{"compound": "C11H11N3O6S", "space_group": "Cc", "method": "r²SCAN+rVV10", "d_NN(C–C) [Å]": 1.37, "distance between the nearest oxygen and sulfur atoms [Å]": 1.46}
{"compound": "columbite manganese(II) niobate", "method": "r²SCAN+U", "distance between the nearest niobium and oxygen atoms [Å]": 1.80, "distance between the nearest manganese and oxygen atoms [Å]": 2.14}
{"compound": "SbO(AsO4)", "space_group": "C2/c", "method": "r²SCAN", "distance between the nearest arsenic and oxygen atoms [Å]": 1.68, "distance between the nearest antimony and oxygen atoms [Å]": 1.92}
{"compound": "NiCuAuZn", "space_group": "Pmmm", "method": "r²SCAN", "distance between the nearest copper and gold atoms [Å]": 2.62, "distance between the nearest nickel and zinc atoms [Å]": 2.62}